First-principles data

With MN15-L, we obtain for MnGaSn (space group I4/mmm) (spins ferromagnetic) a near-Fermi-level density of states (DOS, window half-width ≈ 0.4 eV) of 0.407 states/eV per atom, a DOS spin polarization near EF of -30.25 % and a largest single-site spin moment (m_max) of 3.642 Bohr magnetons.